- Ga3GeSr in I4mm: DFT-r2SCAN states at the Fermi level 0.23 per eV per atom
- Co4Ir3Ni in C2/m: DFT-r2SCAN shear modulus 101 GPa, Young's modulus 265 GPa, Poisson ratio 0.31, density 14.5 g/cm³, hydrostatic bulk modulus 237 GPa, universal anisotropy index 1.4